A (0 0 1)-oriented surface of bismuth octaborate (#2) (O-terminated, with BiB2O2 beneath, from the bulk band edges) was studied in r²SCAN, where its ionization potential equals 5.23 eV.
The point defect Mg_Cu in CuLa3SiSe7 (#173) was studied in r2SCAN+rVV10 with HSE06 band edges (remark: further charges may be stable), where its transition level above valence band (+1/0) equals 2.23 eV and its transition level below conduction band (+1/0) equals 0.04 eV.
A (0001)-oriented surface of AlPd2Y (#194) (Pd-terminated, with Al beneath) was studied in r²SCAN, where its work function equals 4.44 eV.
Within HSE, a nearest-neighbor Hf_Zr–O_i pair in monoclinic zirconia (remark: shallow levels aren't counted) is found to have a highest stable charge of 2 e and a lowest stable charge of -2 e.
CdHg2MgTe4 (#121) was studied in r2SCAN+rVV10 with HSE06 band edges, where its p type limit above valence band equals 0.05 eV and its n type limit below conduction band equals -0.09 eV.
Within r²SCAN, a (0 1 1)-oriented surface of Cu4P3Se4 (#2) (Se-terminated, with Cu beneath) is found to have an outer atoms move out from slab middle (Se) of 0.07 Å.
A (0001)-oriented surface of CdI2-type hafnium disulfide (S-terminated, with Hf beneath) was studied in r2SCAN+rVV10, where its cleavage energy equals 19.5 meV/Å² and its tensile surface stress averaged over directions equals -0.1 N/m.
A neutral H vacancy in Mg3ReH7 (P63/mmc) (site 2c at 1/3 2/3 0.25, H-rich) was studied in r²SCAN (remark: Another defect let the crystal relax to a form that is 2 meV per atom lower, so the crystal is unstable at 0 K, and these numbers are for the undistorted form), where its unrelaxed formation energy equals 1.27 eV and its change of net moment equals 1 μB.